Simulation summary

Ru in P63/mmc, solute W on the (0001) surface, unreconstructed, with the A step (close-packed, with a square microfacet), on the vicinal (01-19) surface with terraces 10.5 Å wide on average, between A and B steps in turn, one W per 8.1 Å of step, with W in place of a top-layer Ru atom in the terrace's middle / r2SCAN+rVV10 on rescaled PBEsol geometries / magnetic moment of W: 0.0 μB